Computed values

When orthorhombic Ti2OsO6 (#51) is calculated with r2SCAN, the magnetic moment is 0.00 μB per atom. We ran r2SCAN+rVV10 on trigonal Ti3S7 (#147) and found that its magnetic moment is 0.00 μB per atom. When orthorhombic Y2NiSi3 (#69) is calculated with r2SCAN, the magnetic moment is 0.00 μB per atom. When orthorhombic LaTh2GeSi4 (#38) is calculated with HSE06, the magnetic moment is 0.00 μB per atom.